First-principles data

Within DFT-HSE06, substitutional lanthanum on the molybdenum site (La_Mo) in 2H-MoSe₂ is found to have a nearest-neighbour distance dNN of La (neighbour: Se), charge 0 of 2.80 angstrom, a La displacement from the ideal lattice site, charge state 0 of 0.02 angstrom, a nearest-neighbour distance dNN of La (neighbour: Se), charge -1 of 2.81 angstrom, a La displacement from the ideal lattice site, charge state -1 of 0.01 angstrom, a nearest-neighbour distance dNN of La (neighbour: Se), charge -2 of 2.79 angstrom and a La displacement from the ideal lattice site, charge state -2 of 0.01 angstrom.